Computed values

Calculations on W substituting for Nb in YNb2Al4 in I4/mmm (1 in 8) with r2SCAN+SOC (remark: doubtful: it includes the strain energy of another functional's geometry) yield a substitutional energy of 0.5 eV.

With HSE12s, we obtain for a (112̄0) thin film of VCrRbCl₆ (approx. thickness 9 Å, I instead of the outermost Cl) a maximum local spin moment of 3.744 μ_B.

Calculations on InScS₃ in P2₁/m, #11 with rVV10 yield a mh* (harmonic average over directions) of 0.604 m₀.

Calculations on MnPd2Au in P4/mmm with PET-OMat-S (machine-learned potential) yield an elastic stiffness coefficient c44 of 79.36 GPa and a Poisson's ratio (Hill) of 0.325.

With r2SCAN+rVV10, we obtain for the (001) Ga₂Co surface in Cmcm, #63 (film 12.1 angstroms in thickness) a surface formation energy of 1.8 J m⁻².

With PBEsol, we obtain for ordered In₀.₇₅Ga₀.₂₅As₀.₅Sb₀.₅ in C2/m, #12 an a of 13.80 Å, a cell length b of 3.928 Å, a unit cell dimension c of 7.262 Å, a crystal density of 7.013 g/cm3, a ⟨dNN⟩ of 2.780 Å and a conventional unit-cell parameter β of 103.7 degrees.

Calculations on the (100) Ca₂GeP₂ surface in Cmc2₁, #36 (film 7.6 angstroms in thickness) with HSE06 yield an ionisation energy of 3.5 eV.

Calculations on iridium at the cobalt position (site 2 of 4) in Co₈MoNb₂Ta in P3m1, #156 (1 out of 24) with PBEsol yield a N(E) within ~0.4 eV of EF of 1.469 states/eV per atom, a spin polarization near EF of -3.09 % and a maximum local spin moment of 0.423 μ_B.

Calculations on a neutral gold antisite on the copper site in Cu₄Au₈Ba in C2/m, #12 (26 atoms per supercell) with PBEsol (remark: doubtful) yield a N(E) within ~0.4 eV of EF of 0.258 states/eV per atom.

With PBEsol, we obtain for AlNi₂Y₂ in Immm, #71 a volume of 18 Å3/atom.

With HSE06, we obtain for tin at the arsenic position (site 1 of 3) in ordered In₀.₄Ga₀.₆As₀.₆Sb₀.₄ in Cm, #8 (1 out of 9) (remark: doubtful) a substitutional energy of 1.4 eV.

Calculations on a neutral hydrogen interstitial in Ni₅Co₅Fe₂ in C2/m, #12 (36 atoms per supercell) with PBEsol yield a N(E) within ~0.4 eV of EF of 1.029 states/eV per atom, a spin polarization near EF of -55.44 %, a net magnetic moment of the simulation cell (spin only) of 49.09 μ_B and a maximum local spin moment of 2.663 μ_B.

With r2SCAN+SOC, we obtain for tungsten at the vanadium position in PdVNb₆ in I4/mmm, #139 (1 out of 4) a substitutional energy of -0.1 eV.

With r²SCAN, we obtain for Ta3Si2 in P4/mbm a bulk modulus of 224 GPa.

Calculations on B substituting for Cu (site 1 of 2) in Cu3AsSe4 in I-42m (1 in 12) with r²SCAN yield a N(E) within ~0.4 eV of EF of 0.408 states/eV per atom.

With HSE06, we obtain for zinc at the aluminum position in AlAuHf in F4̄3m, #216 (1 out of 16) a calculated largest Eg near the Fermi energy of 0.862 eV and a calculated energy of the lowest unoccupied state relative to the highest occupied state of 0.000 eV.

With LDA, we obtain for the (010) Al₂Cu₄Ni surface in Cm, #8 (film 8.9 angstroms in thickness) a work function φ of 4.8 eV.

With PBEsol, we obtain for beta-BFO in Pnma, #62 (remark: not the ground state) a calculated Eg of 0.0 eV.

With r2SCAN+D3(BJ), we obtain for ordered InSbTe₀.₅S₂.₅ in Cm, #8 a volume of 25 Å3/atom.

Experiment gives P3N5 (amorphous) an optical gap of 5.1 eV (film, approximate value). Calculations on carbon at the nitrogen position (site 2 of 3) in alpha-phosphorus(V) nitride in C2/c, #15 (1 out of 20) with r2SCAN0 (remark: doubtful) yield a calculated largest Eg near the Fermi energy of 3.364 eV.

Calculations on palladium at the copper position in ZnCu₂Y₃Mg₃ in P31m, #157 (1 out of 6) with PBEsol yield a substitutional energy of -1.4 eV.

Calculations on InPtMg in F4̄3m, #216 with PET-OMat-S (machine-learned potential) yield a polycrystalline P-wave velocity of 3.468 km s⁻¹, a polycrystalline transverse sound velocity of 1.393 km s⁻¹ and a Debye temperature from elastic wave velocities of 168.4 K.

Calculations on the (101̄0) Al₃PdCo₂Zr₃ surface in P6̄2m, #189 (film 18.0 angstroms in thickness) with OFR2 yield a work function φ of 3.8 eV.

With PBEsol, we obtain for the (100) Ni₆Fe₅Cr surface in C2/m, #12 (film 6.1 angstroms in thickness) (remark: doubtful) a magnetic moment per atom of 1.1 Bohr magnetons per atom.